Computed values

Dissolved V in TaN (space group P-62m) (rich limits set by the pure elements or spontaneous vacancies, ignoring other compounds) was studied in RPBE on r2SCAN geometries (remark: the same calculation in r2SCAN missed its lab check; may not be converged with the cell's size; this route is in doubt), where its equilibrium activation energy for diffusion by the Ta vacancy mechanism, relative to its most stable site (Ta-rich limit) equals 5.93 eV and its equilibrium activation energy for diffusion by the Ta vacancy mechanism, relative to its most stable site (N-rich limit) equals 3.96 eV.